Simulation summary

HfMnB$_{4}$ [No. 191] was studied in r2SCAN, where its ε″ (interband, 0.5 eV) equals 56, its ε″ (interband, 0.75 eV) equals 41, its ε″ (interband, 1 eV) equals 33, its ε″ (interband, 1.25 eV) equals 31, its ε″ (interband, 1.5 eV) equals 25 and its ε″ (interband, 2 eV) equals 21.
Within r2SCAN, ordered Ag$_{3}$In$_{0.5}$Ga$_{0.5}$ [No. 123] is found to have a shear modulus of 21.5 GPa, an E-modulus of 60.0 GPa, a lateral contraction ratio ν of 0.39, a theoretical density of 9.78 g cm⁻³, a bulk modulus of 94.3 GPa and a universal anisotropy index A^U of 4.0.